Calculated properties

rev-vdW-DF2 predicts that the reaction H2* → 2 H* on Si-terminated tetragonal WSi2(112) precovered with 4.8 CH per nm² (A = 1.24 nm²) (remark: this method missed its lab check on clean surfaces' barriers; the surface itself rearranges) has a transition-state energy relative to the adsorbed reactant of 0.64 eV, a reverse reaction barrier with respect to separately adsorbed products of 1.97 eV and an energy of the activated complex relative to the reactant in the gas phase of 0.55 eV.
PBEsol ΔSCF on HSE06 geometries gives an N atom (bonded to 3 Si at 1.76 to 1.80 Å; 5.1 Å from the defect's centre; 2.9 Å into the amorphous Si3N4 from the other interface) at an N vacancy (charge 0; spin moment 1 μB; 4.2 Å into the amorphous Si3N4 from the interface) in a stack of Si(111)–Si₃N₄ interface (remark: atoms' shifts narrowly missed their lab check; one small model of the interface; the mean of any spin-split line; atoms move off their sites) a N 1s core-electron binding energy shift (ΔCEBE), zeroed at the interior average of the amorphous Si₃N₄ film without the defect of 0.11 eV.
DD-r2SCAN + one-dimensional multiphonon theory with HSE06 coupling gives substitutional Mo on the Ti site (Mo(Ti)) in tetragonal STO (spin state with total moment 1 μB for defect charge +1 and 2 μB for defect charge 0) (remark: the carrier changes its orbital on the way; depends on the cell's size; may include a distortion of the host itself; near or past the s-wave limit, so it only shows fast capture; such values missed their lab check badly, and real capture can be far faster) a direct multiphonon electron capture cross-section at 300 K, charge state +1 of 3.6e-14 cm².
r2SCAN on r2SCAN+rVV10 geometries gives the adsorbed product of the step O-Fe(C5H5)* + O3 → O-Fe(C5H5O3)* (earlier: FeCp2 binds at O-H and loses Cp as CpH) on α-cristobalite SiO₂(101) slab with single (Q3) silanols at a coverage of 4.9 nm⁻² (adsorbed at a surface density of 0.61 × 10¹⁴ per cm²) (remark: the product may have lower forms) a ΔE_vac relative to the adsorbate-free surface of -0.08 eV.